Calculated properties

r2SCAN+rVV10 gives F/Nb(110) with 4.3 F atoms nm⁻² adsorbed on the originally clean surface (surface unit cell of 0.92 nm²) a number of broken back bonds in the cell of 0.
r2SCAN ΔSCF on r2SCAN+rVV10 geometries predicts that a C atom (in C4H11O3Si; bonded to 3 H and C; one of 2 alike) of the adsorbed product of the step O-Si(OEt)3* + H2O → O-Si(OH)(OEt)2* + EtOH (earlier: Si(OEt)4 binds at O-H and loses OEt as EtOH) on amorphous InGaZnO4 with 6.9 OH per nm² (coverage 0.86 per nm²) (remark: not checked against measurements; one small patch, and a learned potential made the glass; the surface is metastable, as it has a lower form; the product may have lower forms) has a core-level C 1s binding-energy shift (relative to C bonded to 3 H and C in gaseous Si(OEt)4) of -1.28 eV, an initial-state part of the C 1s shift (relative to C bonded to 3 H and C in gaseous Si(OEt)4) of -0.29 eV and a final-state (screening) part of the C 1s shift (relative to C bonded to 3 H and C in gaseous Si(OEt)4) of -0.99 eV.